crystal & symmetry & functional & calculated widest gap in the density of states around E$_{F}$ [eV] & calculated ε(lowest unoccupied) − ε(highest occupied) [eV] & observed \\
\hline
BeTe & R$\bar{3}$m & HSE06+D3(BJ) & 2.520 & 2.520 & BeTe (F-43m): band gap 2.8 eV (indirect) \\